Formula, System, Theory, Remark, non-dissociative adsorption energy (negative if bound) [eV]
clean TiN(100), "tricarbonyl(2,3-dimethylbutadiene)ruthenium adsorbed on a full inhibitor layer of pyridine (bound by pyridine → C5H4N* + ½ H2; 4.5 per nm²), simulation cell cross-section 1.78 nm²", optB88-vdW//r2SCAN+rVV10, not checked against measurements; its electronic state is in doubt, -0.66
amorphous Al2O3 surface bearing 7.2 OH groups per nm², "bis(tert-butylimido)bis(dimethylamido)molybdenum adsorbed on a full inhibitor layer of butylphosphonic acid (bound by BuPO3H2 + OH* → PC4H10O3* + H2O; 5.4 per nm²), less one molecule per cell,, simulation cell cross-section 1.11 nm²", rev-vdW-DF2//r2SCAN+rVV10, not checked against measurements; crowded by its periodic images; one patch of a glass that a learned potential made; the reference layer relaxed to a lower form; the slab has a lower form, -0.78
amorphous SiO2 surface bearing 4.1 OH groups per nm², "tetrakis(dimethylamido)hafnium adsorbed on a full inhibitor layer of trimethoxy(phenyl)silane (bound by SiPh(OMe)3 + H* → SiC8H11O2* + CH4O; 2.1 per nm²), less one molecule per cell,, simulation cell cross-section 1.45 nm²", optB88-vdW//r2SCAN+rVV10, not checked against measurements; one patch of a glass that a learned potential made; the reference layer relaxed to a lower form; the slab has a lower form, -1.36
"Ru (0001), bare", "tetrakis(ethylmethylamido)hafnium adsorbed on a full inhibitor layer of (dimethylamino)trimethylsilane (bound by SiMe3(NMe2) → SiC5H14N* + ½ H2; 1.9 per nm²), simulation cell cross-section 1.57 nm²", optB88-vdW//r2SCAN+rVV10, not checked against measurements, -0.88
non-crystalline Si3N4 with 4.3 surface NH2 and 4.3 surface NH per square nanometer, "HfCl4 adsorbed on a full inhibitor layer of CF3COOH (bound by CF3COOH + NH2* → C2O2F3* + NH3; 3.4 per nm²), less one molecule per cell,, simulation cell cross-section 1.16 nm²", optB88-vdW//r2SCAN+rVV10, not checked against measurements; one patch of a glass that a learned potential made; the slab has a lower form, -1.04
amorphous HfO2 surface bearing 6.7 OH groups per nm², "methoxo(methyl)bis(methylcyclopentadienyl)hafnium adsorbed on a full inhibitor layer of butanethiol (bound by BuSH + OH* → C4H9S* + H2O; 3.3 per nm²), simulation cell cross-section 1.19 nm²", rev-vdW-DF2//r2SCAN+rVV10, not checked against measurements; one patch of a glass that a learned potential made, -0.92
amorphous Ta2O5 surface bearing 4.7 OH groups per nm², "bis(ethylcyclopentadienyl)ruthenium adsorbed on a full inhibitor layer of trimethoxy(propyl)silane (bound by Si(nPr)(OMe)3 + H* → SiC5H13O2* + CH4O; 1.6 per nm²), less one molecule per cell,, simulation cell cross-section 1.27 nm²", optB88-vdW//r2SCAN+rVV10, not checked against measurements; one patch of a glass that a learned potential made; the slab has a lower form, -1.34
bare Cu(111), "HfCl4 adsorbed on a full inhibitor layer of hexanethiol (bound by HexSH → C6H13S* + ½ H2; 6.1 per nm²), less one molecule per cell,, 1.48 nm² cell", rev-vdW-DF2//r2SCAN+rVV10, not checked against measurements, -0.43
"W (110), bare", "3-hexyne adsorbed, simulation cell cross-section 1.13 nm²", rev-vdW-DF2//r2SCAN+rVV10, this method missed its lab check on desorption, -4.49
"Cu2O(100) with a bridging OH density of 5.6 nm⁻², as a model of the native oxide on Cu", "H2 adsorbed on a full inhibitor layer of acetic acid (bound by AcOH + OH* → C2H3O2* + H2O; 5.6 per nm²), simulation cell cross-section 1.43 nm²", rev-vdW-DF2//r2SCAN+rVV10, r2SCAN+rVV10 missed its lab check on layers' densities and losses; the reference surface relaxed to a lower form, -0.04
"Mo (110), bare", "bis(acetylacetonato)dioxomolybdenum adsorbed on a full inhibitor layer of bis(dimethylamino)dimethylsilane (bound by SiMe2(NMe2)2 → SiC6H17N2* + ½ H2; 2.0 per nm²), simulation cell cross-section 1.54 nm²", rev-vdW-DF2//r2SCAN+rVV10, "not checked against measurements; it binds more strongly between the inhibitors; the adsorbed precursor is ionized, so this holds only at about one per cell", -1.04
"bare Si0.5Ge0.5(100), with buckled dimers (p(2×2))", "SiH4 adsorbed, 1.22 nm² cell", r2SCAN+rVV10, not checked against measurements; one random arrangement of the alloy, -0.44
AlN(0001) slab in which three of every four top aluminum atoms carry NH2 and the fourth carries NH3, "(ethylcyclopentadienyl)(pyrrolyl)ruthenium adsorbed, simulation cell cross-section 1.00 nm²", optB88-vdW//r2SCAN+rVV10, not checked against measurements; the polar slab has an unscreened field, -0.96
disordered RuO2 adlayer on Ru(0001) with surface OH coverage of 3.8 per nm² (model of native RuOx on Ru), "MoCl5 adsorbed on a full inhibitor layer of bis(dimethylamino)dimethylsilane (bound by SiMe2(NMe2)2 + H* → SiC4H12N* + C2H7N; 1.9 per nm²), simulation cell cross-section 1.57 nm²", r2SCAN+rVV10, "not checked against measurements; one patch of a glass that a learned potential made; the adsorbed precursor is ionized, so this holds only at about one per cell", -0.99
bare Pt(111), "butanethiol adsorbed, 1.07 nm² cell", r2SCAN+rVV10, its electronic state is in doubt, -1.99
"H-capped silicon (100)-(2×1) surface, one H on each atom of the dimers", "tetrakis(dimethylamido)molybdenum adsorbed, simulation cell cross-section 1.18 nm²", rev-vdW-DF2//r2SCAN+rVV10, not checked against measurements; an electron probably moves on adsorption, -0.71
"hydroxylated monoclinic ZrO2(-111), with 4.5 bridging OH per nm²", "MoOCl4 adsorbed, 1.33 nm² cell", ωB97M-V//r2SCAN+rVV10, not checked against measurements; includes a rearrangement of the surface, -2.67